compound, case, method, remark, result
amorphous In-Ga-Zn-O (In:Ga:Zn = 2:1:3), "In atom (bonded to 5 O and 1 H; to 6 O without the defect; 1.99 Å from the defect) at an O vacancy holding two H (charge +2; as one H on metal and a hydroxyl; the missing O was bonded to 2 In and 2 Zn; nearest metals In at 2.1 Å, In at 2.2 Å, Zn at 2.6 Å, Zn at 3.1 Å and Zn at 3.2 Å)", r²SCAN, "such values missed their lab check, which had only other elements; a learned potential made the glass", quadrupole coupling C_Q of ¹¹⁵In -165 MHz; field-gradient asymmetry η 0.60
amorphous indium gallium oxide with an atomic In:Ga ratio of 2:1, "In atom (with a share of the trapped electrons; neighbours O at 2.10, 2.18, 2.26, 2.26 and 2.33 Å; nearest metal In at 3.13 Å; 1.9 Å from the defect) at an O vacancy (charge 0; the missing O was bonded to 4 In; nearest metals In at 1.8 Å, In at 1.9 Å, In at 2.4 Å, In at 2.5 Å and Ga at 3.5 Å)", r²SCAN, "such values missed their lab check, which had only other elements; a learned potential made the glass; the sign means little, as η is near 1", quadrupole coupling C_Q of ¹¹⁵In 182 MHz; field-gradient asymmetry η 0.91
amorphous indium gallium oxide with an atomic In:Ga ratio of 1:5, "In atom (bonded to 6 O; 2.77 Å from the defect) at an O vacancy (charge 0; the missing O was bonded to 2 In and 2 Ga; nearest metals Ga at 1.0 Å, Ga at 2.2 Å, In at 2.2 Å, In at 2.8 Å and Ga at 3.2 Å)", LAK on r²SCAN geometries, "such values missed their lab check, which had only other elements; a learned potential made the glass", quadrupole coupling C_Q of ¹¹⁵In -195 MHz
amorphous In-Ga-Zn oxide (In:Ga:Zn = 2:1:2), "In atom (bonded to 5 O; 2.42 Å from the defect) at an O vacancy with one H 3.5 Å away (charge -1; as H on metal; the missing O was bonded to 1 In, 1 Ga and 1 Zn; the metals nearest to the vacant site are Zn at 1.7 Å, In at 1.9 Å, In at 2.4 Å, Zn at 3.3 Å and In at 3.4 Å)", LAK on r²SCAN geometries, "such values missed their lab check, which had only other elements; a learned potential made the glass; it may ionize in a larger cell; metals trap two of the electrons, and in HSE06 such forms are almost never as stable as charge +1", quadrupole coupling C_Q of ¹¹⁵In 255 MHz
amorphous In-Ga-Zn oxide (In:Ga:Zn = 3:2:1), "In atom (bonded to 5 O; 3.83 Å from the defect) at an O vacancy holding two H (charge 0; as two H on metals; the missing O was bonded to 3 In and 1 Ga; nearest metals In at 2.1 Å, Ga at 2.2 Å, In at 2.4 Å, In at 2.4 Å and Ga at 3.7 Å)", r²SCAN, "such values missed their lab check, which had only other elements; a learned potential made the glass", quadrupole coupling C_Q of ¹¹⁵In 82 MHz; field-gradient asymmetry η 0.55
amorphous In-Ga-Zn-O (In:Ga:Zn = 10:1:1), "In atom (bonded to 6 O at 2.01 to 2.40 Å), quenched sample no. 7, free of defects", LAK on r²SCAN geometries, "such values missed their lab check, which had only other elements; a learned potential made the glass", quadrupole coupling C_Q of ¹¹⁵In 255 MHz
amorphous indium zinc oxide with an atomic In:Zn ratio of 5:1, "In atom (bonded to 5 O; 3.49 Å from the defect) at an O vacancy (charge 0; the missing O was bonded to 3 In; nearest metals In at 2.3 Å, In at 2.3 Å, In at 2.4 Å, In at 2.8 Å and In at 3.2 Å)", HSE06 on r²SCAN geometries, "such values missed their lab check, which had only other elements; a learned potential made the glass; the sign means little, as η is near 1", quadrupole coupling C_Q of ¹¹⁵In 166 MHz
non-crystalline In2O3, "In atom (bonded to 6 O; 3.66 Å from the defect) at an O vacancy (charge +2; the missing O was bonded to 4 In; nearest metals In at 2.3 Å, In at 2.5 Å, In at 2.5 Å, In at 2.7 Å and In at 3.7 Å)", HSE06 on r²SCAN geometries, "such values missed their lab check, which had only other elements; a learned potential made the glass", quadrupole coupling C_Q of ¹¹⁵In 168 MHz